- atomistic model 3 of SiO₂ on the (001) surface of silicon, Si atom (bonded to 4 Si at 2.34 to 2.37 Å; 3.9 Å from the defect's centre; 8.8 Å into the Si from the interface) at a Si vacancy (charge 0; 8.8 Å into the Si from the interface) in a stack: r2SCAN ΔSCF on HSE06 geometries (remark: atoms' shifts narrowly missed their lab check; one small model of the interface; the frozen core made Si's shifts 12% too large in test molecules) Si 2p core-level shift relative to the mean binding energy inside defect-free Si -0.10 eV